Calculated properties

formula	symmetry	case	method	remark	result
alpha-alumina	-	nitrogen replacing oxygen neighboring zirconium replacing aluminum, charge -1, spin 1/2, about C1 symmetry, nucleus: O with 3 Al at 1.81 to 2.04 Å and 1 Zr at 2.22 Å, 2.22 Å from the atom with the most spin	HSE	-	¹⁷O A_iso -8.84 MHz; anisotropic ¹⁷O hyperfine coupling constant b (A∥ = a + 2b) -3.70 MHz; integrated spin magnetization in the atom's Voronoi volume 0.042 electrons; s contribution to the site's PAW-sphere spin magnetisation 0.001 electrons; PAW-sphere p spin population of the atom 0.010 electrons
monoclinic hafnium oxide	-	sulfur replacing oxygen neighboring a copper interstitial, charge +2, spin 1/2, on the O site with 3 Hf at a mean 2.08 Å, about C1 symmetry, nucleus: O with 1 Cu at 1.93 Å and 3 Hf at 2.12 to 2.26 Å, 1.93 Å from the atom with the most spin	r2SCAN on HSE06 geometries	in a test radical the isotropic part was over 25% off the all-electron value	¹⁷O A_iso -39.9 MHz; anisotropic ¹⁷O hyperfine coupling constant b (A∥ = a + 2b) -15.7 MHz
HZO	Pc, No. 7	cobalt replacing hafnium, polar orthorhombic phase, Hf and Zr in alternate (001) planes, charge -2, spin 3/2, about C1 symmetry, nucleus: O with 1 Hf at 2.09 Å, 2 Zr at 2.11 to 2.19 Å and 1 Co at 2.26 Å, 2.26 Å from the atom with the most spin	r2SCAN on HSE06 geometries	in a test radical the isotropic part was over 25% off the all-electron value	¹⁷O A_iso -10.1 MHz; anisotropic ¹⁷O hyperfine coupling constant b (A∥ = a + 2b) -2.64 MHz